Computed values

DFT-PBEsol run on rhombohedral In₂Ga₃As₄Sb in R3m, no. 160 finished: volume = 26 Å³ per atom
DFT-PBEsol run on tetragonal HfTiZr₄Si₄ in P4/m, no. 83, +2% (001) biaxial strain finished: volume = 18 Å³ per atom
r²SCAN+D3(BJ) run on monoclinic C₂₆H₁₆O₂ in P2₁/c, no. 14, under 0.5 GPa finished: mean electron effective mass = 1.25 electron masses
BEEF-vdW run on hexagonal RbLuTe₂ in P6₃/mmc, no. 194 finished: formation energy = -1.3 eV per atom
DFT-HSE06 run on tetragonal ZrTiGe₂O₈ in I4̄, no. 82, +2.4% biaxial strain parallel to (001), zero out-of-plane strain finished: theoretical band gap = 4.0 eV
DFT-r2SCAN run on monoclinic NaGaCr₂O₈ in C2/m, no. 12 finished: volume = 13 Å³ per atom
M11-L run on tetragonal ZnCdSi₂As₄ in I4̄, no. 82 finished: mean electron effective mass = 0.11 electron masses
r²SCAN+rVV10 run on C4H16Cl6N2Pt in Immm, -2.4% uniaxial strain along [100], other dimensions held (remark: doubtful) finished: mean electron effective mass = 1.47 electron masses
SevenNet-0 (machine-learned potential) run on hexagonal V₄Al₂₃ in P6₃/mmc, no. 194 finished: volume = 16 Å³ per atom
DFT-PBEsol run on orthorhombic Ag₇Cd in Fmmm, no. 69 finished: volume = 17 Å³ per atom
optB88-vdW run on tetragonal Sr₄CuAuSb₂ in P4/mmm, no. 123 finished: elastic constant C33 = 81.07 GPa, elastic constant C44 = 20.42 GPa, Poisson's ratio (Hill average) = 0.240, longitudinal speed of sound in a polycrystal = 3.521 km/s, transverse speed of sound in a polycrystal = 2.058 km/s, elastic Debye temperature = 217.7 K
LAK run on cubic RhPt₃ in Pm3̄m, no. 221, +2.4% (001) biaxial strain finished: volume = 16 Å³ per atom